compound; space group; case; functional; remark; ionisation energy [eV]
Sc2O2ClBr; Pmm2, #25; 2D form, thickness of 3 layers; LDA; doubtful; 7.60